Calculated properties

AlP (F-43m) with Te replacing 3.12% of the P atoms (7.6×10²⁰ cm⁻³), neutral dopants on a regular lattice, r2SCAN cell of the dopant-free crystal, SOC off by TASK on r²SCAN geometries (remark: the same calculation in HSE06 missed its lab check; the Fermi level is uncertain) → Fermi level above the valence band edge 2.767 eV
InN (P63mc) with Te on 1.39% of the N sites (4.5×10²⁰ cm⁻³), periodic array of neutral dopants, at the undoped r2SCAN lattice, no spin-orbit coupling by r²SCAN (remark: the same calculation in HSE06 missed its lab check) → Fermi level above the valence band edge 1.320 eV, rise of the absorption edge 1.355 eV, optical effective mass of the electrons 0.335 m_e, unscreened plasma energy 1.35 eV
F-43m phase of AlSb with Se-for-Sb substitution at 6.25% of the Sb positions (doping level 1.1×10²¹ cm⁻³), non-SOC calculation, ordered array of charge-neutral dopants, undoped r2SCAN+rVV10 cell parameters by r²SCAN (remark: the same calculation in HSE06 missed its lab check; the sampled k-points may miss some valleys) → Fermi level above the valence band edge 1.668 eV
Zn2SnO4 (P4122) with Cl on 3.12% of the O sites (1.5×10²¹ cm⁻³), periodic array of neutral dopants, site beside 3 Zn and 1 Sn, at the undoped r2SCAN lattice, site symmetry 1, no spin-orbit coupling by HSE06 on r²SCAN geometries (remark: this method missed its lab check) → Fermi level above the valence band edge 4.536 eV, rise of the absorption edge 1.309 eV, optical effective mass of the electrons 0.448 m_e, unscreened plasma energy 2.18 eV
InSb (F-43m) with Se on 6.25% of the Sb sites (9.0×10²⁰ cm⁻³), periodic array of neutral dopants, at the undoped r2SCAN+rVV10 lattice, no spin-orbit coupling by LAK on r²SCAN geometries (remark: the same calculation in HSE06 missed its lab check; the Fermi level is uncertain; the sampled k-points may miss some valleys) → Fermi level above the valence band edge 1.248 eV, rise of the absorption edge 0.972 eV
F-43m phase of GaP with S-for-P substitution at 6.25% of the P positions (doping level 1.5×10²¹ cm⁻³), neutral dopants on a regular lattice, r2SCAN cell of the dopant-free crystal, SOC off by r²SCAN (remark: the same calculation in HSE06 missed its lab check; the sampled k-points may miss some valleys) → Fermi level above the valence band edge 2.176 eV, optical effective mass of the electrons 0.411 m_e, unscreened plasma energy 2.27 eV
GaN (P63mc) with Ti on 6.25% of the Ga sites (2.7×10²¹ cm⁻³), periodic array of neutral dopants, at the undoped r2SCAN lattice, site symmetry m, no spin-orbit coupling by LAK on r²SCAN geometries (remark: the same calculation in HSE06 missed its lab check; another form is close in energy, and other methods may prefer it; the band is ill-defined, so it's taken as rigid; dopant states pin the Fermi level, so the carrier count is an estimate) → Fermi level above the valence band edge 3.371 eV, rise of the absorption edge 0.715 eV
3C-SiC (F-43m) at a substitutional S doping level of 7.6×10²⁰/cm³ (1.56% of Si sites), periodically repeated neutral impurity with -43m point symmetry, at the pure host's r2SCAN lattice constants, SOC not included by HSE06 on r²SCAN geometries (remark: this method missed its lab check; another form is close in energy, and other methods may prefer it) → Fermi level above the valence band edge 2.740 eV, optical effective mass of the electrons 0.374 m_e, unscreened plasma energy 2.36 eV
AlAs (F-43m) with S replacing 1.56% of the As atoms (3.4×10²⁰ cm⁻³), neutral dopants on a regular lattice, r2SCAN cell of the dopant-free crystal, SOC off by r²SCAN (remark: the same calculation in HSE06 missed its lab check) → Fermi level above the valence band edge 2.013 eV, optical effective mass of the electrons 0.378 m_e, unscreened plasma energy 1.12 eV
P63mc GaN containing 1.2×10²¹ cm⁻³ of Ti_Ga substitutional defects (2.78% of Ga sites), neutral dopants repeated periodically, r2SCAN lattice constants of the undoped host, site symmetry m (C_s), SOC neglected by LAK on r²SCAN geometries (remark: the same calculation in HSE06 missed its lab check; another form is close in energy, and other methods may prefer it; dopant states pin the Fermi level, so the carrier count is an estimate) → Fermi level above the valence band edge 3.091 eV, rise of the absorption edge 0.415 eV
orthorhombic MgZnO2 (Pmc2₁) doped with Al at 3.12% of the Zn sites, i.e. 6.6×10²⁰ Al per cm³, long-range-ordered alloy, regularly spaced neutral dopants, constrained to the pristine r2SCAN cell, no SO coupling by r²SCAN (remark: the same calculation in HSE06 missed its lab check) → Fermi level above the valence band edge 3.381 eV, rise of the absorption edge 0.731 eV, optical effective mass of the electrons 0.440 m_e, unscreened plasma energy 1.44 eV
Ge-doped InGaZnO4 (R3m, 11.1% of Zn sites substituted, 1.4×10²¹ cm⁻³), Ga and Zn ordered into separate layers, periodic C_1h impurity centers in the neutral charge state, lattice vectors from r2SCAN before doping, SOC off by TASK on r²SCAN geometries (remark: the same calculation in HSE06 missed its lab check) → Fermi level above the valence band edge 4.366 eV, rise of the absorption edge 1.700 eV, optical effective mass of the electrons 0.601 m_e, unscreened plasma energy 2.50 eV
P-4m2 phase of GaAlAs2 with tellurium substituted for 1.56% of its arsenic atoms (3.4×10²⁰ dopants per cm³), long-range-ordered alloy, regularly spaced neutral dopants, constrained to the pristine r2SCAN cell, no SO coupling by TASK on r²SCAN geometries (remark: the same calculation in HSE06 missed its lab check; the sampled k-points may miss some valleys) → Fermi level above the valence band edge 2.345 eV, optical effective mass of the electrons 0.282 m_e, unscreened plasma energy 1.29 eV
anatase TiO2 (I41/amd) doped with Sb on 6.25% of the Ti sites (1.8×10²¹ cm⁻³), neutral dopants on a regular lattice, r2SCAN cell of the dopant-free crystal, SOC off by LAK on r²SCAN geometries (remark: the same calculation in HSE06 missed its lab check; the Fermi level is uncertain) → Fermi level above the valence band edge 3.391 eV
P-4m2 phase of Si3Ge with bismuth substituted for 1.04% of its silicon atoms (3.8×10²⁰ dopants per cm³), ordered alloy, neutral dopants (periodic supercell), site neighbored by 2 Si and 2 Ge, pristine r2SCAN lattice, site symmetry mm2, spin-orbit coupling excluded by HSE06 on r²SCAN geometries (remark: this method missed its lab check; another form is close in energy, and other methods may prefer it; the sampled k-points may miss some valleys) → Fermi level above the valence band edge 1.163 eV, optical effective mass of the electrons 0.433 m_e, unscreened plasma energy 1.10 eV
P6₃mc phase of ZnO with 1.39% of its zinc atoms replaced by tantalum (5.9×10²⁰ cm⁻³), periodically repeated neutral impurity with 3m point symmetry, at the pure host's r2SCAN lattice constants, SOC not included by TASK on r²SCAN geometries (remark: the same calculation in HSE06 missed its lab check; another form is close in energy, and other methods may prefer it) → Fermi level above the valence band edge 2.977 eV, rise of the absorption edge 1.004 eV, optical effective mass of the electrons 0.443 m_e, unscreened plasma energy 1.35 eV